r²SCAN gives an O atom (bonded to 1 In and 2 Ga; to 1 In, 2 Ga and 1 Zn without the defect; 3.98 Å from the defect) at an O vacancy holding two H (charge 0; as two H on metals; the missing O was bonded to 2 In and 2 Zn; nearest metals In at 1.9 Å, In at 2.2 Å, Zn at 2.3 Å, Zn at 2.3 Å and Ga at 3.4 Å) in amorphous InGaZnO4 of low density (5.24 g/cm³) (remark: not checked against measurements; a learned potential made the glass; with the core hole its sign may differ) an initial-state chemical shift of the O 1s binding energy from its mean in the defect-free film of 0.24 eV and an initial-state O 1s core-level shift (CLS) from the same atom's binding energy in the pristine structure of -0.06 eV.